DFT results

At the DFT (PBEsol) level, the −2.4%-strained heterostructure on GaN with the barrier sequence (AlN)_13(GaN)_1, a top contact of TiC and In incorporated in channel plane 2 (remark: planes in order from the GaN) shows a sheet density of 17.6 10¹²/cm², an average barrier height of 2.40 eV, a minimum nitride-plane buckling of 0.60 Å, a 2DEG depth of 3.63 Å and a subband splitting ΔE of 1.06 eV. According to LDA, Ti on nitride planes Al·Al·Al·Al·Al·Al·Al·Al·Al·Al·Ga on GaN at −2.2% strain, In in channel plane 2 (remark: planes in order from the GaN) has a sheet density of 33.4 10¹²/cm², an average barrier height of 1.81 eV, a minimum nitride-plane buckling of 0.57 Å, a 2DEG depth of 3.43 Å and a subband splitting ΔE of 1.11 eV. At the PBE level, −2%-strained GaN heterostructure with two AlN monolayers and then four GaN/AlN monolayer pairs, a top layer of HfN and indium in plane 2 of the channel (remark: planes in order from the GaN) shows a sheet density of 16.9 10¹²/cm², a minimum nitride-plane buckling of 0.61 Å, a 2DEG depth of 3.74 Å and a subband splitting ΔE of 1.01 eV. At the DFT (PBEsol) level, Hf on nitride planes Al·Ga·Al·Al·Ga·Al·Al·Ga·Al·Al on GaN at −1% strain (remark: planes in order from the GaN) shows a sheet density of 10.6 10¹²/cm², an average barrier height of 1.01 eV, a minimum nitride-plane buckling of 0.58 Å, a 2DEG depth of 12.8 Å and a subband splitting ΔE of 0.305 eV. At the LDA level, the TiN/(AlN)_8/GaN stack at +0% strain with In in atomic layer 6 of the channel (remark: planes in order from the GaN) shows a sheet density of 18.4 10¹²/cm², an average barrier height of 1.83 eV, a minimum nitride-plane buckling of 0.55 Å, a 2DEG depth of 11.5 Å and a subband splitting ΔE of 0.698 eV. At the DFT (PBEsol) level, the NbC-gated AlN/GaN heterojunction at −0.5% strain with ten AlN monolayers and In in atomic layer 4 of the channel (remark: planes in order from the GaN) shows a sheet density of 15.8 10¹²/cm², a minimum nitride-plane buckling of 0.57 Å, a 2DEG depth of 7.76 Å and a subband splitting ΔE of 1.03 eV. According to DFT (PBEsol), Zr on nitride planes Al·Al·Al·Al·Al·Al·Ga on GaN at −1.1% strain, In in channel plane 2 (remark: planes in order from the GaN) has a sheet density of 16.3 10¹²/cm², an average barrier height of 1.73 eV, a minimum nitride-plane buckling of 0.58 Å, a 2DEG depth of 3.66 Å and a subband splitting ΔE of 0.926 eV. According to PBE, NbN on nitride planes Al·Al·Al·Al·Al·Al·Al·In·Al·Al·Al·Al·Al on GaN at +0% strain, In in channel plane 3 (remark: planes in order from the GaN) has a sheet density of 17.8 10¹²/cm², a minimum nitride-plane buckling of 0.57 Å and a 2DEG depth of 5.88 Å. At the DFT (PBEsol) level, the TaC/AlN/GaN heterostructure under −2.4% strain with an 11-monolayer barrier and In in channel monolayer 3 (remark: planes in order from the GaN) shows a sheet density of 18.1 10¹²/cm², an average barrier height of 2.14 eV, a minimum nitride-plane buckling of 0.60 Å, a 2DEG depth of 5.76 Å and a subband splitting ΔE of 1.17 eV. At the LDA level, MoN on nitride planes Al·Al·Ga·Al·Ga·Al·Ga·Al·Ga·Al on GaN at −2% strain, Al in channel plane 6 (remark: planes in order from the GaN) shows a sheet density of 4.80 10¹²/cm², an average barrier height of 1.24 eV, a minimum nitride-plane buckling of 0.57 Å, a 2DEG depth of 21.1 Å and a subband splitting ΔE of 0.294 eV.